Calculated properties

Formula & Space group & Case & observed & Method & Result \\
\hline
La$_4$As$_2$O$_4$S$_5$ & P1 & valence-band holes & - & HSE06 + spin-orbit coupling & Seebeck coefficient at 600 K (doping 1e+18 per cm³) 709 μV/K; Seebeck coefficient at 600 K (doping 1e+19 per cm³) 510 μV/K; Seebeck coefficient at 600 K (doping 1e+20 per cm³) 311 μV/K; Seebeck coefficient at 600 K (doping 1e+21 per cm³) 106 μV/K \\
Ag$_2$CrO$_2$ & P$\bar{3}$m1 & - & - & r2SCAN & site moments (Cr) 2.30 μB \\
Ce$_3$(BO$_3$)$_2$Cl$_3$ & P6$_3$/m & - & - & r2SCAN+U & energy above hull 8 meV/atom; density 4.98 g/cm³ \\
Fe$_3$GaGe$_2$ & P6/mmm & - & - & r2SCAN & rms displacement along one axis at 298 K (Fe) 0.063 Å; rms displacement along one axis at 298 K (Ga) 0.081 Å; rms displacement along one axis at 298 K (Ge) 0.077 Å \\
double perovskite Sr$_2$CaIrO$_6$ & - & at T = 600 K & - & r2SCAN & median free path (heat carriers) 13 nm; median speed (heat carriers) 2.9 km/s; median lifetime (heat carriers) 4.6 ps \\
TlScS$_2$ & P6$_3$/mmc & at T = 300 K & - & r2SCAN & lattice thermal conductivity (a) 2.9 W/(m K); lattice thermal conductivity (b) 2.9 W/(m K); lattice thermal conductivity (c) 1.2 W/(m K) \\
Mn$_3$Pt$_5$ & Cmmm & - & - & PBEsol & electron phonon coupling lambda (carriers by spin, minority) 0.22; transport electron phonon coupling (carriers by spin, minority) 0.24 \\
MgCd$_2$ZnO$_4$ & Imma & valence-band holes & - & HSE06 + spin-orbit coupling & Seebeck coefficient at 600 K (doping 1e+18 per cm³) 785 μV/K; Seebeck coefficient at 600 K (doping 1e+19 per cm³) 586 μV/K; Seebeck coefficient at 600 K (doping 1e+20 per cm³) 389 μV/K; Seebeck coefficient at 600 K (doping 1e+21 per cm³) 198 μV/K \\
spinel CdIn2O4 & Fd-3m & - & - & r2SCAN & mean phonon frequency (Cd) 127 cm-1; mean phonon frequency (In) 175 cm-1; mean phonon frequency (O) 421 cm-1 \\
Si2ON2 & Cmc21 & - & linear thermal expansion coefficient 4.3 10⁻⁶/K (ceramic, 298 to 1273 K) & r2SCAN & mean linear thermal expansion (100 K) -0.2 ppm/K; mean linear thermal expansion (200 K) 0.3 ppm/K; mean linear thermal expansion (300 K) 1.1 ppm/K; mean linear thermal expansion (400 K) 1.8 ppm/K; mean linear thermal expansion (500 K) 2.3 ppm/K; mean linear thermal expansion (700 K) 2.9 ppm/K \\
CsHoSiS4 & P212121 & at 600 K & - & r2SCAN+rVV10 & median free path (heat carriers) 5.8 nm; median speed (heat carriers) 1.6 km/s; median lifetime (heat carriers) 3.9 ps \\
AgCu$_2$TaS$_4$ & P$\bar{4}$2m & conduction-band electrons & - & HSE06 + spin-orbit coupling & Seebeck coefficient at 900 K (doping 1e+18 per cm³) -725 μV/K; Seebeck coefficient at 900 K (doping 1e+19 per cm³) -527 μV/K; Seebeck coefficient at 900 K (doping 1e+20 per cm³) -332 μV/K; Seebeck coefficient at 900 K (doping 1e+21 per cm³) -152 μV/K \\
BiN2F3 & P21/m & - & - & r2SCAN+rVV10 and r2SCAN & strongest infrared line 141 cm-1; strongest infrared line's intensity 390 km/mol; total infrared intensity 1488 km/mol; highest polar longitudinal frequency 2405 cm-1 \\
CsAuS & Cmcm & at 300 K & - & r2SCAN+rVV10 & median speed (heat carriers along the worst direction) 1.1 km/s; median lifetime (heat carriers along the worst direction) 7.8 ps \\
SrZn2WN4 & I-42m & electrons & - & r2SCAN + spin-orbit coupling & Seebeck coefficient at 600 K (doping 1e+18 per cm³) -572 μV/K; Seebeck coefficient at 600 K (doping 1e+19 per cm³) -376 μV/K; Seebeck coefficient at 600 K (doping 1e+20 per cm³) -196 μV/K; Seebeck coefficient at 600 K (doping 1e+21 per cm³) -82 μV/K \\
Ca$_4$P$_6$N$_{12}$S & I$\bar{4}$3m & valence-band holes & - & HSE06 + spin-orbit coupling & Seebeck coefficient at 600 K (doping 1e+18 per cm³) 797 μV/K; Seebeck coefficient at 600 K (doping 1e+19 per cm³) 599 μV/K; Seebeck coefficient at 600 K (doping 1e+20 per cm³) 401 μV/K; Seebeck coefficient at 600 K (doping 1e+21 per cm³) 208 μV/K \\
IrSe$_2$F & R3m & at T = 600 K & - & r2SCAN+rVV10 & frequency below which heat is carried in 100 nm grains (50%) 59 cm-1; frequency below which heat is carried in 100 nm grains (90%) 147 cm-1 \\
BiInS$_3$ & Pnma & conduction-band electrons & - & HSE06 + spin-orbit coupling & Seebeck coefficient at 300 K (doping 1e+18 per cm³) -426 μV/K; Seebeck coefficient at 300 K (doping 1e+19 per cm³) -234 μV/K; Seebeck coefficient at 300 K (doping 1e+20 per cm³) -84 μV/K; Seebeck coefficient at 300 K (doping 1e+21 per cm³) -18 μV/K \\
Bi$_4$FeAl$_7$O$_{18}$ & P2 & - & - & r2SCAN+U and HSE06 & elastic constant (C11) 176 GPa; elastic constant (C12) 60.7 GPa; elastic constant (C13) 84.9 GPa; elastic constant (C22) 248 GPa; elastic constant (C23) 69.5 GPa; elastic constant (C33) 200 GPa \\
MgIn2VO6 & P1 & at 600 K & - & r2SCAN+U & frequency below which heat is carried (50%) 60 cm-1; frequency below which heat is carried (90%) 132 cm-1 \\
Ba$_3$FeRu$_2$O$_9$ & P6$_3$/mmc & - & - & r2SCAN+U & mean on site force constant (Ba) 92 N/m; mean on site force constant (Fe) 161 N/m; mean on site force constant (Ru) 497 N/m; mean on site force constant (O) 157 N/m \\
Bi$_2$InS$_4$F & C2/m & conduction-band electrons & - & HSE06 + spin-orbit coupling & Seebeck coefficient at 900 K (doping 1e+18 per cm³) -688 μV/K; Seebeck coefficient at 900 K (doping 1e+19 per cm³) -490 μV/K; Seebeck coefficient at 900 K (doping 1e+20 per cm³) -294 μV/K; Seebeck coefficient at 900 K (doping 1e+21 per cm³) -121 μV/K \\
ordered MgSe$_{0.5}$S$_{0.5}$ & I$\bar{4}$2d & - & - & r2SCAN & electron Frohlich coupling 0.797; electron polaron binding 38 meV; electron polaron mass 0.28 m_e; hole Frohlich coupling 2.25; hole polaron binding 111 meV; mean longitudinal polar phonon 48 meV \\
TaFeRu$_2$ & Fm$\bar{3}$m & - & - & PBEsol & plasma energy (carriers by spin, majority) 3.0 eV; states at Fermi level (carriers by spin, majority) 0.15 per eV per atom; electron phonon coupling lambda (carriers by spin, majority) 0.19; transport electron phonon coupling (carriers by spin, majority) 0.19; plasma energy (carriers by spin, minority) 3.2 eV; states at Fermi level (carriers by spin, minority) 0.35 per eV per atom \\
MoTe$_2$O$_7$ & P2$_1$/c & - & - & r2SCAN & isochoric specific heat at 298 K 0.405 J/(g K) \\
Ti2AlN & P63/mmc & at 600 K & - & r2SCAN & median free path (heat carriers) 22 nm; median speed (heat carriers) 3.8 km/s; median lifetime (heat carriers) 5.6 ps \\
hexagonal lanthanum chloride & - & at T = 600 K & - & r2SCAN+rVV10 & frequency below which heat is carried (50%) 47 cm-1; frequency below which heat is carried (90%) 149 cm-1 \\
Cu$_2$HgSiTe$_2$S$_2$ & C2 & - & - & r2SCAN & mean electronic permittivity 10.91 \\
Ag2BeSiS4 & I-4 & holes & - & r2SCAN + spin-orbit coupling & Seebeck coefficient at 300 K (doping 1e+18 per cm³) 650 μV/K; Seebeck coefficient at 300 K (doping 1e+19 per cm³) 453 μV/K; Seebeck coefficient at 300 K (doping 1e+20 per cm³) 265 μV/K; Seebeck coefficient at 300 K (doping 1e+21 per cm³) 124 μV/K \\
Cs$_2$Pd$_3$Se$_4$ & Fmmm & - & - & HSE06 + spin-orbit coupling & undoped Seebeck coefficient with scattering by density of states (900 K) -122 μV/K \\
Ti3InN & Cmcm & - & - & r2SCAN & mean on site force constant (Ti) 186 N/m; mean on site force constant (In) 142 N/m; mean on site force constant (N) 234 N/m \\
BiGa$_2$RuO$_8$ & Cmmm & - & - & r2SCAN & highest phonon frequency 770 cm-1; mean phonon frequency 374 cm-1; Debye temperature of the mean phonon frequency 717 K; widest phonon gap 0 cm-1; zero point energy 69.5 meV/atom; isochoric specific heat at 298 K 0.389 J/(g K) \\